First-principles data

Formula  System  Functional  Remark  Energy change on moving the solute from a substitutional site in bulk Ir to the segregation site [eV]
fcc Ir Σ11 (113)[1-10] symmetric tilt grain boundary containing Al solute  segregation site: most compressed Ir, boundary area per solute atom = 0.86 nm²  DFT-r2SCAN  this method missed its lab check  0.01